First-principles data

SevenNet-l3i5 (machine-learned potential) gives a neutral N interstitial defect in Co1 Cu3 Ni4 (P2/m) (32-site supercell, all Δμ = 0 relative to the elemental phases) a formation energy E_f of 0.29 eV.
PET-OMat-S (machine-learned potential) gives a neutral S monovacancy (site 1 of 3) in Pb4 S3 Se3 Sn2 (Pmm2) (24-site supercell, all Δμ = 0 relative to the elemental phases) a formation energy E_f of 2.07 eV.